Simulation summary

* wurtzite CoO(0001) with 5.7 bridging OH per nm² (a model of cobalt's native oxide), reaction [C6H6N]* + Ru(tmm)(CO)3 → [C6H6N]Ru(tmm)(CO)2* + CO (Ru(tmm)(CO)3 = tricarbonyl(trimethylenemethane)ruthenium) at a full inhibitor layer of aniline (bound by aniline + OH* → C6H6N* + H2O; 3.6 per nm²), 1.40 nm² cell, gas at 10 Pa: transition-state theory on HSE06-D3(BJ)//r2SCAN+rVV10 (remark: not checked against measurements; from a constrained structure, not a true saddle; with estimated vibrations) log10(k/s⁻¹) from the adsorbed state at 250 °C -27.3
* bare W(110) surface, reaction [C6H5N]H* + Ru(EtCp)2 → [C6H5N]Ru(EtCp)* + EtCpH (Ru(EtCp)2 = bis(ethylcyclopentadienyl)ruthenium) at a full inhibitor layer of aniline (bound by aniline → C6H6N* + ½ H2; 2.7 per nm²), 1.48 nm² supercell, gas pressure 10 Pa: transition-state theory on optB88-vdW//r2SCAN+rVV10 (remark: not checked against measurements; an upper limit; with estimated vibrations) log10(k/s⁻¹) from the adsorbed state at 250 °C -15.8
* amorphous HfO2 surface bearing 6.7 OH groups per nm², reaction O-H* + acetone → O-(acetone·H)*, 1.19 nm² supercell, gas pressure 10 Pa: transition-state theory on ωB97M-V//r2SCAN+rVV10 (remark: r2SCAN+rVV10 missed its lab check on sticking probabilities; a lower path may exist; one patch of a glass that a learned potential made; with estimated vibrations) log10(k/s⁻¹) from the adsorbed state at 250 °C -0.1
* amorphous Si3N4 with 4.3 NH2 and 4.3 NH per nm², reaction N-H* + Ru(EtCp)2 → N-Ru(EtCp)* + EtCpH (Ru(EtCp)2 = bis(ethylcyclopentadienyl)ruthenium) at a full inhibitor layer of octylphosphonic acid (bound by OctPO3H2 + NH2* → PC8H18O3* + NH3; 4.3 per nm²), less one molecule per cell,, 1.16 nm² cell, gas at 10 Pa: transition-state theory on HSE06-D3(BJ)//r2SCAN+rVV10 (remark: not checked against measurements; from a constrained structure, not a true saddle; its edge-sharing tetrahedra may be unusually reactive; one patch of a glass that a learned potential made; the reference layer relaxed to a lower form; the slab has a lower form; with estimated vibrations) log10(k/s⁻¹) from the adsorbed state at 250 °C -55.7
* bare Mo(110) surface, reaction Mo(CO)6 → Mo(CO)5* + CO* at a full inhibitor layer of acetic acid (bound by AcOH → C2H3O* + O* + ½ H2; 3.9 per nm²), 1.54 nm² supercell, gas pressure 10 Pa: transition-state theory on rev-vdW-DF2//r2SCAN+rVV10 (remark: not checked against measurements; from a constrained structure, not a true saddle; other bonds change too; with estimated vibrations) log10(k/s⁻¹) from the adsorbed state at 250 °C -2.3
* amorphous SiO2 surface bearing 4.1 OH groups per nm², reaction Mo(MeCp)(CO)2(NO) → Mo(MeCp)(CO)(NO)* + CO (Mo(MeCp)(CO)2(NO) = dicarbonyl(methylcyclopentadienyl)(nitrosyl)molybdenum) at a full inhibitor layer of acetic acid (bound by AcOH + OH* → C2H3O2* + H2O; 3.4 per nm²), less one molecule per cell,, 1.45 nm² supercell, gas pressure 10 Pa: transition-state theory on rev-vdW-DF2//r2SCAN+rVV10 (remark: not checked against measurements; an unconfirmed saddle; one patch of a glass that a learned potential made; the slab has a lower form; with estimated vibrations) log10(k/s⁻¹) from the adsorbed state at 250 °C -5.2
* amorphous MoO3 with 4.1 OH per nm² (a model of molybdenum's native oxide), reaction Ru(EtCp)(NC4H4) → C11H12NRu* + H* (by C-H scission; Ru(EtCp)(NC4H4) = (ethylcyclopentadienyl)(pyrrolyl)ruthenium), 1.46 nm² cell, gas at 10 Pa: transition-state theory on r2SCAN+rVV10 (remark: this method missed its lab check on sticking probabilities; an upper limit; from a constrained structure, not a true saddle; its electronic state is in doubt; one patch of a glass that a learned potential made; with estimated vibrations) log10(k/s⁻¹) from the adsorbed state at 250 °C -14.3
* bare Ru(0001), reaction Ru(tmm)(CO)3 → C7H5O3Ru* + H* (by C-H scission; Ru(tmm)(CO)3 = tricarbonyl(trimethylenemethane)ruthenium) at a full inhibitor layer of CF3C2H4SH (bound by CF3C2H4SH → C3H4SF3* + ½ H2; 5.7 per nm²), 1.57 nm² cell, gas at 10 Pa: transition-state theory on r2SCAN+rVV10 (remark: not checked against measurements; a surface atom is drawn up, over an unknown barrier; from a constrained structure, not a true saddle; with estimated vibrations) log10(k/s⁻¹) from the adsorbed state at 250 °C -56.9
* bare TiN(100), reaction Ru(EtCp)(NC4H4) → Ru(EtCp)* + NC4H4* (Ru(EtCp)(NC4H4) = (ethylcyclopentadienyl)(pyrrolyl)ruthenium) at a full inhibitor layer of acetylacetone (enol) (bound by Hacac → C5H7O2* + ½ H2; 3.4 per nm²), 1.78 nm² cell, gas at 10 Pa: transition-state theory on rev-vdW-DF2//r2SCAN+rVV10 (remark: not checked against measurements; a surface atom is drawn up, over an unknown barrier; from a constrained structure, not a true saddle; its electronic state is in doubt; with estimated vibrations) log10(k/s⁻¹) from the adsorbed state at 250 °C -52.4
* bare Cu(111), reaction SiMe2Cl2 → SiMe2Cl* + Cl* (SiMe2Cl2 = dichlorodimethylsilane), 0.88 nm² cell, gas at 10 Pa: transition-state theory on optB88-vdW//r2SCAN+rVV10 (remark: r2SCAN+rVV10 missed its lab check on sticking probabilities) log10(k/s⁻¹) from the adsorbed state at 250 °C 3.1
* hydroxylated hexagonal La2O3(0001) slab with a surface OH concentration of 10.0 nm⁻², reaction [C4H9S]* + Ru(tmm)(CO)3 → [C4H9S]Ru(tmm)(CO)2* + CO (Ru(tmm)(CO)3 = tricarbonyl(trimethylenemethane)ruthenium) at a full inhibitor layer of butanethiol (bound by BuSH + OH* → C4H9S* + H2O; 5.8 per nm²), 1.20 nm² supercell, gas pressure 10 Pa: transition-state theory on HSE06-D3(BJ)//r2SCAN+rVV10 (remark: not checked against measurements; from a constrained structure, not a true saddle; the slab has a lower form; the surface has many forms, and lower ones may exist; with estimated vibrations) log10(k/s⁻¹) from the adsorbed state at 250 °C -48.6
* Si0.5Ge0.5(100)-(2×1), with one Cl on each dimer atom, reaction Si3H8 → SiH(SiH3)2* + H*, 1.22 nm² cell, gas at 10 Pa: transition-state theory on ωB97M-V//r2SCAN+rVV10 (remark: r2SCAN+rVV10 missed its lab check on sticking probabilities; one random arrangement of the alloy; with estimated vibrations) log10(k/s⁻¹) from the adsorbed state at 250 °C -6.5